Calculated properties

* orthorhombic intermetallic Sr2Au2Zn [Immm]: r2SCAN avg. Bader vol. (Sr) 20.6 Å3, avg. Bader vol. (Au) 33.6 Å3, avg. Bader vol. (Zn) 22.8 Å3
* rhombohedral rubidium palladium oxide (Rb4PdO2) [R-3m]: r²SCAN+rVV10 NN Pd–O separation 2.10 Å, NN Rb–O separation 2.68 Å